Calculated properties

## the product complex of the gas-phase abstraction RuF5 + GeH3 → RuF4 + GeH3F, quintet
ωB97X-D3(BJ) results
Ru–F separation for the bond that undergoes scission in the reaction: 2.28 angstrom
Ru–F Mayer BO (bond cleaved in the reaction): 0.22
Ge–F distance (bond formed in the reaction): 1.81 angstrom
Mayer bond order (MBO) of the Ge–F bond created during the reaction: 0.68

## reactant-complex minimum on the gas-phase potential energy surface for the protolysis RuF5 + CH3CH(CH3)OH → Ru(CH3CH(CH3)O)F4 + HF, quartet PES
ωB97X-D3(BJ) results
Ru–F separation for the bond that undergoes scission in the reaction: 1.85 angstrom
Ru–F Mayer BO (bond cleaved in the reaction): 0.83
H–O separation for the bond that undergoes scission in the reaction: 0.97 angstrom
H–O Mayer BO (bond cleaved in the reaction): 0.92
Ru–O distance (bond formed in the reaction): 2.07 angstrom
Mayer bond order (MBO) of the Ru–O bond created during the reaction: 0.48

## reactant complex (RC) for the ligand-exchange reaction RuF5 + Al(CH3)2Cl → RuClF4 + Al(CH3)2F in the gas phase, quartet PES
ωB97X-D3(BJ) results
Ru–F separation for the bond that undergoes scission in the reaction: 2.11 angstrom
Ru–F Mayer BO (bond cleaved in the reaction): 0.27
Al–Cl separation for the bond that undergoes scission in the reaction: 2.10 angstrom
Al–Cl Mayer BO (bond cleaved in the reaction): 1.20
Ru–Cl distance (bond formed in the reaction): 5.09 angstrom
Mayer bond order (MBO) of the Ru–Cl bond created during the reaction: 0.00

## gas-phase formation of RuOBrF3 and HF from RuOF4 and HBr by protonolysis
ωB97X-D3(BJ) results
length of the reacting Ru–F bond in the first reactant: 1.83 angstrom
Mayer bond order (MBO) of the reactive Ru–F bond in the first reactant: 0.83
net charge on the Ru atom in reactant 1 by Hirshfeld partitioning: 1.00 e
reacting H-Br bond distance in reactant 2: 1.42 angstrom
Mayer bond index for the H-Br bond that reacts in the second reactant: 0.99